At the LAK ΔSCF on r2SCAN geometries level, a Zn atom (with a share of the trapped electrons; neighbours O at 1.97, 2.06 and 2.09 Å; nearest metal In at 2.58 Å; 2.43 Å from the defect) at interstitial H (charge -1; as a hydroxyl; nearest metals Zn at 2.4 Å, Zn at 2.5 Å, Zn at 2.7 Å, In at 3.2 Å and Ga at 3.3 Å) in amorphous InGaZnO$_4$ with a low mass density of 5.53 g cm⁻³ (remark: not checked against measurements; a learned potential made the glass; it may ionize in a larger cell; metals trap two of the electrons, and in HSE06 such forms are almost never as stable as charge +1; includes a lasting rearrangement of the glass; without the cell's charged background, about 0.2 eV higher per unit of positive charge) shows a core-level Zn 2p binding-energy shift (relative to its element's mean in the defect-free film) of -0.20 eV.